First-principles data

Task: estimate the r2SCAN meta-GGA result for the Pd2Na(111) surface (Fd-3m).
Answer: E_surf 1.1 J m-2

Task: estimate the r2SCAN meta-GGA result for the (101) surface of CaCu9Si2 (I41/amd).
Answer: E_surf 1.4 J m-2

Q: What does r2SCAN meta-GGA give for the Al2CuMg(010) surface (Cmcm)?
A: The E_surf is 1.1 J m-2.

Task: estimate the r2SCAN+rVV10 result for the Ga4PtCa(010) surface (Cmcm).
Answer: E_surf 1.2 J m-2

Q: What does r2SCAN meta-GGA give for the Ga2MgGeN4(210) surface (Pmn21)?
A: The E_surf is 1.9 J m-2.

Q: What does r2SCAN meta-GGA give for the InNaS2(100) surface (Pna21) (remark: perhaps lowered by a distortion)?
A: The E_surf is 0.5 J m-2.

Q: What does r2SCAN meta-GGA give for the PtFe7(100) surface (Im-3m)?
A: The E_surf is 2.5 J m-2.

Q: What does r2SCAN+rVV10 give for the Al2InN3(100) surface (Cmc21)?
A: The E_surf is 2.2 J m-2.

Q: What does GGA-PBEsol give for the (001) surface of KSrTa2O6 (P4/mmm)?
A: The E_surf is 1.2 J m-2.

Q: What does r2SCAN+rVV10 give for the SnIn2Te(0001) surface (R3m)?
A: The E_surf is 0.4 J m-2.

Task: estimate the r2SCAN meta-GGA result for the Pd7Ti3(100) surface (C2/m).
Answer: E_surf 1.9 J m-2

Task: estimate the r2SCAN meta-GGA result for the CaAsP2(1-10) surface (P-1).
Answer: E_surf 0.6 J m-2